{"compound": "amorphous In-Zn oxide (In:Zn = 1:2)", "system": "O atom (bonded to 1 In and 3 Zn; 3.05 Å from the defect) at interstitial H (charge +1; as a hydroxyl; nearest metals Zn at 2.5 Å, Zn at 2.5 Å, In at 2.7 Å, In at 2.9 Å and Zn at 3.1 Å)", "method": "r2SCAN meta-GGA", "remark": "not checked against measurements; a learned potential made the glass; includes a lasting rearrangement of the glass; without the cell's charged background, about 0.2 eV higher per unit of positive charge; with the core hole its sign may differ", "initial-state O 1s core-level binding energy shift relative to the O average in the defect-free film [eV]": 0.81, "O 1s binding energy shift in the initial-state approximation, relative to the same atom without the defect [eV]": 0.14}
{"compound": "melt-quenched amorphous InGaZnO4 (quench rate 270 K/ps)", "system": "O atom (bonded to 1 In, 1 Ga and 1 Zn; 2.67 Å from the defect) at interstitial H (charge -1; as H on metal; nearest metals Zn at 1.7 Å, In at 1.9 Å, Ga at 2.9 Å, In at 3.1 Å and Ga at 3.5 Å)", "method": "r2SCAN meta-GGA", "remark": "not checked against measurements; a learned potential made the glass; usually not the lowest form at this charge; includes a lasting rearrangement of the glass; without the cell's charged background, about 0.2 eV higher per unit of positive charge; with the core hole its sign may differ", "initial-state O 1s core-level binding energy shift relative to the O average in the defect-free film [eV]": 0.26, "O 1s binding energy shift in the initial-state approximation, relative to the same atom without the defect [eV]": -0.20}
{"compound": "amorphous In-Ga-Zn oxide (In:Ga:Zn = 5:1:3)", "system": "O atom (bonded to 2 In, 1 Ga and 1 Zn; 3.37 Å from the defect) at interstitial H (charge +1; as a hydroxyl; nearest metals In at 2.3 Å, In at 2.5 Å, In at 2.6 Å, Ga at 2.6 Å and In at 3.2 Å)", "method": "r2SCAN meta-GGA", "remark": "not checked against measurements; a learned potential made the glass; without the cell's charged background, about 0.2 eV higher per unit of positive charge; with the core hole its sign may differ", "initial-state O 1s core-level binding energy shift relative to the O average in the defect-free film [eV]": 0.24, "O 1s binding energy shift in the initial-state approximation, relative to the same atom without the defect [eV]": 0.06}
{"compound": "In-Ga-Zn oxide (amorphous, 2:1:2 metal atomic ratio)", "system": "O atom (bonded to 1 In and 3 Zn; 2.89 Å from the defect) at interstitial H (charge +1; as a hydroxyl; nearest metals In at 2.6 Å, In at 2.7 Å, Zn at 2.7 Å, Zn at 2.8 Å and Zn at 3.0 Å)", "method": "r2SCAN meta-GGA", "remark": "not checked against measurements; a learned potential made the glass; without the cell's charged background, about 0.2 eV higher per unit of positive charge; with the core hole its sign may differ", "initial-state O 1s core-level binding energy shift relative to the O average in the defect-free film [eV]": 0.09, "O 1s binding energy shift in the initial-state approximation, relative to the same atom without the defect [eV]": 0.09}